First-principles data

According to r2SCAN, rhombohedral Zn₂SSe (space group #160) has an atomic volume of 21.1 Å³/atom.

According to PBEsol, InAl (space group R-3m) has an atomic volume of 21.0 Å³/atom.